Computed values

[r2SCAN+rVV10//rev-vdW-DF2] the reaction HF* → F* + H* on Ru(0001) (remark: not checked against measurements): reaction energy with each species adsorbed separately = -0.95 eV
[rev-vdW-DF2] loss of one I atom from adsorbed MoI2 to the Mo(111) surface, leaving MoI* and I* (remark: this method puts whole depositions too far uphill): reaction energy with each species adsorbed separately = -0.02 eV